Simulation summary

r2SCAN run on FeRuScTa (F-43m) finished: spectral position of the reflectivity minimum = 710 nm, reflectance R(λ_dip) = 50 %
r2SCAN run on MoRh2Zn (P4/mmm) finished: spectral position of the reflectivity minimum = 620 nm, reflectance R(λ_dip) = 59 %
r2SCAN run on AgCaSnSr (F-43m) finished: spectral position of the reflectivity minimum = 550 nm, reflectance R(λ_dip) = 44 %
r2SCAN run on Sc2OsTl (P4/mmm) finished: spectral position of the reflectivity minimum = 440 nm, reflectance R(λ_dip) = 49 %
r2SCAN+rVV10 run on La2Te3Y (Immm) finished: spectral position of the reflectivity minimum = 480 nm, reflectance R(λ_dip) = 11 %
r2SCAN+rVV10 run on K2SeTe2Tl2 (C2/m) finished: spectral position of the reflectivity minimum = 500 nm, reflectance R(λ_dip) = 21 %
r2SCAN run on LiMgGe (Pmmn) finished: spectral position of the reflectivity minimum = 580 nm, reflectance R(λ_dip) = 41 %
r2SCAN+rVV10 run on AsCa2InSb (P21/m) finished: spectral position of the reflectivity minimum = 480 nm, reflectance R(λ_dip) = 37 %
r2SCAN run on Ca2GaIn3 (Pmm2) finished: spectral position of the reflectivity minimum = 430 nm, reflectance R(λ_dip) = 51 %
r2SCAN run on CaMgP (I4/mmm) finished: spectral position of the reflectivity minimum = 410 nm, reflectance R(λ_dip) = 35 %
r2SCAN run on AlRh6Zn5 (Cmmm) finished: spectral position of the reflectivity minimum = 590 nm, reflectance R(λ_dip) = 46 %
r2SCAN run on IrMgPdZr (F-43m) finished: spectral position of the reflectivity minimum = 520 nm, reflectance R(λ_dip) = 38 %
r2SCAN run on Au2InSb (R-3m) finished: spectral position of the reflectivity minimum = 480 nm, reflectance R(λ_dip) = 78 %
r2SCAN run on Sr2Cu4Ge3Sb (P-4m2) finished: spectral position of the reflectivity minimum = 470 nm, reflectance R(λ_dip) = 30 %
r2SCAN run on BiPt4Sr (F-43m) finished: spectral position of the reflectivity minimum = 570 nm, reflectance R(λ_dip) = 46 %
r2SCAN run on Nb2PdS5 (C2/m) finished: spectral position of the reflectivity minimum = 700 nm, reflectance R(λ_dip) = 31 %
r2SCAN run on CuZn2Zr (F-43m) finished: spectral position of the reflectivity minimum = 490 nm, reflectance R(λ_dip) = 40 %
r2SCAN run on Cu4GaSn3Sr2 (P-4m2) finished: spectral position of the reflectivity minimum = 470 nm, reflectance R(λ_dip) = 36 %
r2SCAN run on PRuW (Pnma) finished: spectral position of the reflectivity minimum = 670 nm, reflectance R(λ_dip) = 52 %
r2SCAN run on CaCuGeLa (F-43m) finished: spectral position of the reflectivity minimum = 630 nm, reflectance R(λ_dip) = 43 %
r2SCAN run on La3W2N6 (I4/mmm) finished: spectral position of the reflectivity minimum = 670 nm, reflectance R(λ_dip) = 14 %
r2SCAN run on C2Nb3Sn2Zr (P3m1) finished: spectral position of the reflectivity minimum = 530 nm, reflectance R(λ_dip) = 44 %
r2SCAN run on Ir7Sn6Y4 (Im-3m) finished: spectral position of the reflectivity minimum = 470 nm, reflectance R(λ_dip) = 48 %
r2SCAN run on AuLa5Pt4 (Immm) finished: spectral position of the reflectivity minimum = 480 nm, reflectance R(λ_dip) = 11 %
r2SCAN+rVV10 run on Hf3Po2 (I4/mmm) finished: spectral position of the reflectivity minimum = 600 nm, reflectance R(λ_dip) = 37 %
r2SCAN run on AcOsAl4Si2 (P4/mmm) finished: spectral position of the reflectivity minimum = 500 nm, reflectance R(λ_dip) = 48 %
r2SCAN run on LaPdAg (P-62m) finished: spectral position of the reflectivity minimum = 480 nm, reflectance R(λ_dip) = 37 %
r2SCAN run on V3AlB4 (Pmmm) finished: spectral position of the reflectivity minimum = 690 nm, reflectance R(λ_dip) = 48 %
r2SCAN run on GaRh2Y (Fm-3m) finished: spectral position of the reflectivity minimum = 570 nm, reflectance R(λ_dip) = 38 %
r2SCAN run on PtCu2Sn4 (R-3m) finished: spectral position of the reflectivity minimum = 580 nm, reflectance R(λ_dip) = 64 %
r2SCAN+rVV10 run on La6SbSi2Te3 (C2/m) finished: spectral position of the reflectivity minimum = 630 nm, reflectance R(λ_dip) = 31 %
r2SCAN run on CuGaMg3PtY3 (P-6) finished: spectral position of the reflectivity minimum = 630 nm, reflectance R(λ_dip) = 58 %